Calculated properties

rev-vdW-DF2 predicts that the band of the O-H stretch of hydrogen-bonded OH bonded to Si (the higher in wavenumber of 2 such; one mode per cell) at the reacting site before the step O-H* + SiMe3(NMe2) → O-SiMe3* + HNMe2 on α-quartz SiO2(0001) with 9.7 geminal silanols per nm² (1.4 nm² surface cell) has an average bond length for the stretching mode of 0.988 Å.